First-principles data

## amorphous Ga-Zn oxide (Ga:Zn = 1:5), O atom (bonded to 4 Zn; to 5 Zn without the defect; 2.85 Å from the defect) at an O vacancy with one H 2.6 Å away (charge -1; as H on metal; the missing O was bonded to 1 Ga and 2 Zn; the metals nearest to the vacant site are Zn at 1.4 Å, Zn at 1.5 Å, Zn at 1.8 Å, Ga at 2.5 Å and Zn at 2.9 Å)
LAK on r2SCAN geometries results
remark: such values missed their lab check; a learned potential made the glass; it may ionize in a larger cell; metals trap two of the electrons, and in HSE06 such forms are almost never as stable as charge +1; the sign means little, as η is near 1
¹⁷O quadrupole coupling C_Q (eQV_zz/h): -2.10 MHz

## amorphous Ga2O3, O atom (bonded to 3 Ga; 2.89 Å from the defect) (the higher in coupling of 2 such) at interstitial H (charge -1; as a hydroxyl; nearest metals Ga at 2.5 Å, Ga at 2.6 Å, Ga at 2.9 Å, Ga at 3.2 Å and Ga at 3.2 Å)
HSE06 on r2SCAN geometries results
remark: such values missed their lab check; a learned potential made the glass; it may ionize in a larger cell; metals trap two of the electrons
¹⁷O quadrupole coupling C_Q (eQV_zz/h): 6.14 MHz

## a-InGaZnO (In:Ga:Zn = 1:1:4), O atom (bonded to 1 Ga and 3 Zn; 3.31 Å from the defect) at an O vacancy with one H 3.8 Å away (charge -1; as H on metal; the missing O was bonded to 1 In, 1 Ga and 2 Zn; the metals nearest to the vacant site are Zn at 1.6 Å, In at 1.6 Å, Zn at 2.1 Å, Zn at 2.4 Å and Ga at 2.9 Å)
LAK on r2SCAN geometries results
remark: such values missed their lab check; a learned potential made the glass; it may ionize in a larger cell; metals trap two of the electrons, and in HSE06 such forms are almost never as stable as charge +1; the sign means little, as η is near 1
¹⁷O quadrupole coupling C_Q (eQV_zz/h): -2.21 MHz

## amorphous In-Ga-Zn oxide (In:Ga:Zn = 1:3:6), O atom (bonded to 2 Ga and 2 Zn; 2.86 Å from the defect) at interstitial H (charge -1; as a hydroxyl; nearest metals Zn at 2.3 Å, Zn at 2.5 Å, Ga at 2.6 Å, Ga at 2.6 Å and Zn at 2.7 Å)
r2SCAN meta-GGA results
remark: such values missed their lab check; a learned potential made the glass; it may ionize in a larger cell; metals trap two of the electrons, and in HSE06 such forms are almost never as stable as charge +1
¹⁷O quadrupole coupling C_Q (eQV_zz/h): -3.25 MHz
asymmetry parameter η of the electric field gradient tensor: 0.15

## a-InGaZnO (In:Ga:Zn = 2:3:1), O atom (bonded to 2 In and 1 Ga at 1.86 to 2.15 Å), undefected host, quenched structure no. 6
r2SCAN with semicore states results
remark: such values missed their lab check; a learned potential made the glass
¹⁷O quadrupole coupling C_Q (eQV_zz/h): 4.70 MHz

## non-crystalline In-Ga oxide of metal composition In:Ga = 3:1, O atom (bonded to 2 In and 1 Ga; 3.36 Å from the defect) at interstitial H (charge -1; as a hydroxyl; nearest metals Ga at 2.4 Å, In at 2.4 Å, In at 2.5 Å, In at 2.7 Å and In at 3.5 Å)
r2SCAN meta-GGA results
remark: such values missed their lab check; a learned potential made the glass; metals trap two of the electrons, and in HSE06 such forms are almost never as stable as charge +1; includes a lasting rearrangement of the glass
¹⁷O quadrupole coupling C_Q (eQV_zz/h): 4.38 MHz
asymmetry parameter η of the electric field gradient tensor: 0.41

## a-InGaZnO (In:Ga:Zn = 1:4:1), O atom (bonded to 2 Ga and 1 Zn; 2.79 Å from the defect) at interstitial H (charge +1; as a hydroxyl; nearest metals Ga at 2.4 Å, Zn at 2.5 Å, Ga at 3.1 Å, Ga at 3.2 Å and Ga at 3.3 Å)
LAK on r2SCAN geometries results
remark: such values missed their lab check; a learned potential made the glass; includes a lasting rearrangement of the glass
¹⁷O quadrupole coupling C_Q (eQV_zz/h): -5.07 MHz

## a-InGaZnO (In:Ga:Zn = 4:1:1), O atom (bonded to 2 In and 2 Zn; 3.24 Å from the defect) at interstitial H (charge +1; as a hydroxyl; nearest metals In at 2.6 Å, In at 2.7 Å, In at 2.7 Å, In at 3.0 Å and In at 3.1 Å)
LAK on r2SCAN geometries results
remark: such values missed their lab check; a learned potential made the glass
¹⁷O quadrupole coupling C_Q (eQV_zz/h): 2.07 MHz